* AlSc in Pm3̄m, vacancy-mediated migration of Re, initial configuration Re on Sc site plus V(Sc), ground-state pair has Re shifted to the Al site: DFT (r2SCAN) QTAIM charge of Re in the ground-state configuration -2.61 e, magnetic moment of the rhenium atom in the minimum-energy configuration 0 μ_B, ΔV_rel (ground state) -22.2 Å^3, shortest Re–Al interatomic distance in the most stable configuration 2.73 Å, shortest Re–Sc interatomic distance in the most stable configuration 2.83 Å